We ran ωB97X-D3(BJ) on gaseous Ni(PF3)3⁻ (doublet, anion of: tris(trifluorophosphine)nickel) and found that its Ni(center)–P(ligand) distance is 2.025 angstrom, its smallest P–Ni–P bond angle is 120 degrees and its widest P–Ni–P angle is 121 degrees.